Simulation summary

## Ga,Sc-codoped polar orthorhombic (Pca2_1) Hf0.5Zr0.5O2 with Ga on 3.12% and Sc on 3.12% of the cation sites and compensating vacancies on 1.56% of the O sites, zero stress, single Hf15Zr15GaScO63 SQS, homogeneous polarization switching via Pbcm, O ions crossing the cation planes
DFT-PBEsol results
remark: the same calculation in r2SCAN+rVV10 missed its lab check; real films switch at far lower fields
intrinsic switching field from the maximum slope of the energy path, forward: 15.6 MV/cm
backward-switching intrinsic Ec, from the steepest gradient of the energy–polarization path: 15.7 MV/cm

## tetragonal (P42/nmc) Hf0.5Zr0.5O2 with Sc on 6.25% of the cation sites and compensating vacancies on 1.56% of the O sites, clamped to the polar phase's (111) plane at +3% biaxial strain, in its own lowest orientation, one quasi-random Hf15Zr15Sc2O63 cell
DFT-PBEsol results
remark: the same calculation in r2SCAN+rVV10 missed its lab check; the tetragonal cell is distorted, and is tetragonal only on average
energy difference from the polar Pca2_1 film, E − E_film(Pca2_1): -2.6 meV per formula unit

## *CH2CHCHCO + *O → *CHCHCHCO + *OH on Ru(0001)
RPBE//rev-vdW-DF2 results
remark: not checked against measurements
energy of reaction with all species adsorbed separately: 0.43 eV

## hydroxylated (101) surface of α-cristobalite SiO2 with 4.9 single silanol groups nm⁻², etch step (*NH)2(*O)SiF + CH3F(g) → (*NH)(*O)SiF2 + *NH(CH3) (CH3F breaking the Si-N back bond; NH in place of two of the site's O neighbours), surface unit cell of 1.63 nm²
transition-state theory on RPBE//r2SCAN+rVV10 results
remark: r2SCAN+rVV10 missed its lab check on barriers; a lower path may exist
log10 of the rate per vacant site in s⁻¹ for barrier crossing from the gas phase, 1 Torr and 25 °C: -51.3
log10 of the rate per vacant site in s⁻¹ for barrier crossing from the gas phase, 1 Torr and 250 °C: -28.7
log10 of the rate per vacant site in s⁻¹ for barrier crossing from the gas phase, 1 Torr and 600 °C: -16.4